First-principles data

formula; space group; case; functional; remark; result
eta-TiNi3; P6_3/mmc; holes in the valence band; r²SCAN + spin-orbit coupling; The undoped crystal's own electrons and holes change the coefficient by 10 μV/K or more up to 10²¹ per cm³ at 300 K, up to 10²¹ at 600 K and up to 10²¹ at 900 K, and the second set's often at heavier doping and lower temperature too. Those values, of which some even have their sign reversed, hang on the overlap, and on giving electrons and holes the same relaxation time. HSE06 gives these bands no gap; "S (300 K, doping 1e+18 cm⁻³) -2 μV K⁻¹; S (300 K, doping 1e+19 cm⁻³) -2 μV K⁻¹; S (300 K, doping 1e+20 cm⁻³) -2 μV K⁻¹; S (300 K, doping 1e+21 cm⁻³) 5 μV K⁻¹"
AlB2-type MnB2; P6/mmm; -; DFT (r2SCAN); -; "∂Pa/∂T at constant strain at 300 K 4.3 MPa/K; thermal pressure coefficient along the b axis at 300 K 4.3 MPa/K; thermal pressure slope ∂Pth/∂T along c at 300 K 4.4 MPa/K"
ordered W0.5Mo0.5TeS; P-6m2; -; r²SCAN+rVV10; -; "average on-site harmonic force constant for tungsten 349 N/m; average on-site harmonic force constant for molybdenum 295 N/m; average on-site harmonic force constant for tellurium 182 N/m; average on-site harmonic force constant for sulfur 194 N/m"
orthorhombic perovskite CaTiO3; -; -; DFT (r2SCAN); -; "fixed-lattice dE_CBM/dT at 300 K 0.13 meV/K; fixed-lattice zero-point renormalisation of the conduction band edge -157 meV; conduction band edge shift at 300 K (fixed lattice) -121 meV"
BaYS2F; P4/mmm; holes in the valence band; r²SCAN + spin-orbit coupling; -; "S (900 K, doping 1e+18 cm⁻³) 665 μV K⁻¹; S (900 K, doping 1e+19 cm⁻³) 468 μV K⁻¹; S (900 K, doping 1e+20 cm⁻³) 280 μV K⁻¹; S (900 K, doping 1e+21 cm⁻³) 147 μV K⁻¹"
NH4Fe(HPO3)2; P6_3mc; -; r²SCAN+U+rVV10 and HSE06; has imaginary modes; "ε_inf 2.83; index of refraction 1.68; birefringence δ 0.144; sub-bandgap reflectance 0.065; high-frequency polarizability α∞ 14.1 Å³ per formula unit; highest longitudinal-optic (LO) polar mode frequency 3473 cm⁻¹"
CaGaF5 (calcium gallium fluoride); C2/c; -; DFT (r2SCAN); -; "E_hull 0.0 meV atom⁻¹; cohesive energy (E_coh) 4.81 eV/atom; ρ 3.48 g/cm3"
Li2PdF6 (lithium palladium fluoride); P4_2/mnm; at 300 K; DFT (r2SCAN); -; "lattice thermal conductivity κL in the a direction 3.3 W/m-K; κL,b 3.3 W/m-K; lattice part of the thermal conductivity along c 3.1 W/m-K"
MoSeS; P-6m2; at 600 K; r²SCAN+rVV10; -; "phonon frequency at 50% of cumulative κ_lat (grain size 100 nm) 105 cm⁻¹; phonon frequency at 90% of cumulative κ_lat (grain size 100 nm) 167 cm⁻¹"
MgGa2Se2S2; R-3m; -; r²SCAN+rVV10; -; "root-mean-square displacement of magnesium along the c axis at 298 K 0.121 angstrom; Mg RMS displacement ⊥ c at 298 K 0.108 angstrom; root-mean-square displacement of gallium along the c axis at 298 K 0.103 angstrom; Ga RMS displacement ⊥ c at 298 K 0.098 angstrom; root-mean-square displacement of selenium along the c axis at 298 K 0.103 angstrom; Se RMS displacement ⊥ c at 298 K 0.092 angstrom"
Ba3SeS2; P-3m1; -; r²SCAN+rVV10; -; theoretical Eg (direct) 2.53 eV
Pt5AlP (platinum aluminum phosphide); P4/mmm; -; r²SCAN + spin-orbit coupling; The undoped crystal's own electrons and holes change the coefficient by 10 μV/K or more up to 10²⁰ per cm³ at 300 K, up to 10²¹ at 600 K and up to 10²¹ at 900 K, and the second set's often at heavier doping and lower temperature too. Those values, of which some even have their sign reversed, hang on the overlap, and on giving electrons and holes the same relaxation time. r2SCAN can close a real gap. HSE06 gives these bands no gap; "Seebeck coefficient Sa of the undoped material at 300 K 0 μV K⁻¹; Seebeck coefficient Sa of the undoped material at 600 K 1 μV K⁻¹; Seebeck coefficient Sa of the undoped material at 900 K 1 μV K⁻¹; thermoelectric power of the undoped crystal parallel to the c axis at 300 K -4 μV K⁻¹; thermoelectric power of the undoped crystal parallel to the c axis at 600 K -7 μV K⁻¹; thermoelectric power of the undoped crystal parallel to the c axis at 900 K -12 μV K⁻¹"
ThSe3 (thorium selenide); P2_1/m; holes in the valence band; r²SCAN + spin-orbit coupling; The undoped crystal's own electrons and holes change the coefficient by 10 μV/K or more up to 10¹⁸ per cm³ at 900 K, and the second set's often at heavier doping and lower temperature too. Those values hang on the gap, and on giving electrons and holes the same relaxation time. r2SCAN usually makes a gap too narrow. HSE06 gives these bands a gap of 2.04 eV; "S (600 K, doping 1e+18 cm⁻³) 738 μV K⁻¹; S (600 K, doping 1e+19 cm⁻³) 540 μV K⁻¹; S (600 K, doping 1e+20 cm⁻³) 342 μV K⁻¹; S (600 K, doping 1e+21 cm⁻³) 154 μV K⁻¹"
Ba3Rh(CN)3; P6_3/m; -; HSE06 + spin-orbit coupling; -; "equilibrium electron-hole pair density of the undoped crystal at 600 K 1.5e+16 cm⁻³; equilibrium electron-hole pair density of the undoped crystal at 900 K 6.1e+17 cm⁻³"
YBiO3 (yttrium bismuth oxide); R3c; -; DFT (r2SCAN); without LO-TO splitting; highest-frequency Γ mode without LO–TO splitting 609 cm⁻¹
BaS4O13; C2/c; -; DFT (r2SCAN); -; "rms vibrational amplitude of Ba in the a direction at 298 K 0.113 angstrom; √⟨u_b²⟩ of Ba at 298 K 0.126 angstrom; root-mean-square displacement of barium along the c axis at 298 K 0.128 angstrom; rms vibrational amplitude of S in the a direction at 298 K 0.122 angstrom; √⟨u_b²⟩ of S at 298 K 0.133 angstrom; root-mean-square displacement of sulfur along the c axis at 298 K 0.137 angstrom"
L12 TiIr3; Pm-3m; -; DFT (r2SCAN); -; ρ(300 K) 13.0 micro-ohm cm
HfV2O6 (hafnium vanadium oxide); C2/m; -; r²SCAN+U; -; "rms vibrational amplitude of O in the a direction at 298 K 0.100 angstrom; √⟨u_b²⟩ of O at 298 K 0.091 angstrom; root-mean-square displacement of oxygen along the c axis at 298 K 0.091 angstrom"
Ca3(BO3)P; P6_3/mmc; CB electrons; r²SCAN + spin-orbit coupling; -; "S (900 K, doping 1e+18 cm⁻³) -772 μV K⁻¹; S (900 K, doping 1e+19 cm⁻³) -574 μV K⁻¹; S (900 K, doping 1e+20 cm⁻³) -377 μV K⁻¹; S (900 K, doping 1e+21 cm⁻³) -189 μV K⁻¹"
V3OF5; C2/m; at 600 K; r²SCAN+U; -; "lattice component of thermal conductivity (κl) 4.5 W/m-K; phonon thermal conductivity of the isotopically pure crystal 4.5 W/m-K; polycrystalline lattice thermal conductivity (100 nm grain size) 4.0 W/m-K; lattice thermal diffusivity αL 1.4 mm²/s; isochoric heat capacity per unit volume 3.32 MJ/(m³ K); heat-capacity-weighted relative anharmonic linewidth (% of phonon frequency) 3.6"
ordered Mg0.5Hg0.5O; C2/c; -; DFT (r2SCAN); -; "mean phonon frequency ⟨ω⟩ for Mg atoms 295 cm⁻¹; mean phonon frequency ⟨ω⟩ for Hg atoms 109 cm⁻¹; mean phonon frequency ⟨ω⟩ for O atoms 413 cm⁻¹"
BaCdGe (barium cadmium germanide); P6_3/mmc; -; r²SCAN + spin-orbit coupling; The undoped crystal's own electrons and holes change the coefficient by 10 μV/K or more up to 10²⁰ per cm³ at 300 K, up to 10²⁰ at 600 K and up to 10²⁰ at 900 K, and the second set's often at heavier doping and lower temperature too. Those values, of which some even have their sign reversed, hang on the overlap, and on giving electrons and holes the same relaxation time. r2SCAN can close a real gap. HSE06 gives these bands no gap; "intrinsic σ/τ along the a axis at 300 K 27 ×10¹⁸ per Ω m s; intrinsic σ/τ along the a axis at 600 K 31 ×10¹⁸ per Ω m s; intrinsic σ/τ along the a axis at 900 K 37 ×10¹⁸ per Ω m s; σc/τ (undoped, 300 K) 6.8 ×10¹⁸ per Ω m s; σc/τ (undoped, 600 K) 7.7 ×10¹⁸ per Ω m s; σc/τ (undoped, 900 K) 8.8 ×10¹⁸ per Ω m s"
SrZn2F6 (strontium zinc fluoride); P-31m; -; DFT (r2SCAN); -; "root-mean-square displacement of strontium along the c axis at 298 K 0.086 angstrom; Sr RMS displacement ⊥ c at 298 K 0.110 angstrom; root-mean-square displacement of zinc along the c axis at 298 K 0.113 angstrom; Zn RMS displacement ⊥ c at 298 K 0.094 angstrom; root-mean-square displacement of fluorine along the c axis at 298 K 0.137 angstrom; F RMS displacement ⊥ c at 298 K 0.128 angstrom"
InSe3 (indium selenide); P1; at 300 K; r²SCAN+rVV10; -; "lattice component of thermal conductivity (κl) 1.4 W/m-K; phonon thermal conductivity of the isotopically pure crystal 1.4 W/m-K; polycrystalline lattice thermal conductivity (100 nm grain size) 1.1 W/m-K; lattice thermal diffusivity αL 1.0 mm²/s; isochoric heat capacity per unit volume 1.38 MJ/(m³ K); heat-capacity-weighted relative anharmonic linewidth (% of phonon frequency) 1.9"